{"formula": "tungsten hemiboride (W2B)", "sg": "#140", "case": "V_{B}×, 24-atom supercell, W-rich conditions", "xc": "r2SCAN", "E_f [eV]": 1.15}
{"formula": "Ge4N4OS", "sg": "#8", "case": "Ge_{i}×, supercell size: 30 atoms, reference: pure elements", "xc": "PBE", "remark": "doubtful: it includes the strain energy of another functional's geometry", "E_f [eV]": 3.24}
{"formula": "HfSnSSe3", "sg": "P3m1", "case": "neutral Se vacancy (site 2 of 3), 24-atom cell, from the pure elements", "xc": "PBE", "remark": "doubtful: it includes the strain energy of another functional's geometry", "E_f [eV]": 1.03}
{"formula": "ordered Zr0.5Ti0.5O2", "sg": "#26", "case": "V_{Ti}×, supercell size: 24 atoms, reference: pure elements", "xc": "PBEsol", "E_f [eV]": 15.87}
{"formula": "ordered Zr0.25Ti0.75O2", "sg": "#65", "case": "V_{Ti}× (site 2 of 2), supercell size: 24 atoms, reference: pure elements", "xc": "PBEsol", "E_f [eV]": 15.44}
{"formula": "ordered InP0.4As0.6", "sg": "#44", "case": "In_{i}×, supercell size: 30 atoms, reference: pure elements", "xc": "r2SCAN+rVV10", "remark": "doubtful: it includes the strain energy of another functional's geometry", "E_f [eV]": 2.67}
{"formula": "ordered WS1.5Se0.5", "sg": "#156", "case": "H_{i}×, supercell size: 24 atoms, reference: pure elements", "xc": "PBE", "remark": "doubtful: it includes the strain energy of another functional's geometry", "E_f [eV]": 1.47}
{"formula": "gamma-Ca3P2O8", "case": "V_{O}× (2-fold site), supercell size: 52 atoms, reference: pure elements", "xc": "PBE", "remark": "doubtful: it includes the strain energy of another functional's geometry", "E_f [eV]": 4.41}
{"formula": "ordered Ga0.5Al0.5P0.5Sb0.5", "sg": "#160", "case": "Ga_{P}×, supercell size: 28 atoms, reference: pure elements", "xc": "RPBE", "remark": "doubtful: it includes the strain energy of another functional's geometry", "E_f [eV]": 1.78}
{"formula": "barium tin titanium oxide (Ba3SnTi2O9)", "sg": "#35", "case": "V_{O}× (next to 1 Sn and 1 Ti), supercell size: 30 atoms, reference: pure elements", "xc": "PBEsol", "E_f [eV]": 4.07}
{"formula": "WC-type niobium mononitride", "case": "N_{i}×, 54-atom supercell, Nb-rich conditions", "xc": "MACE-MPA-0 (machine-learned potential)", "E_f [eV]": 5.69}
{"formula": "magnesium zinc telluride (MgZn2Te3)", "sg": "#8", "case": "V_{Te}× (site 1 of 6), supercell size: 36 atoms, reference: pure elements", "xc": "optB88-vdW", "remark": "doubtful: it includes the strain energy of another functional's geometry", "E_f [eV]": 2.95}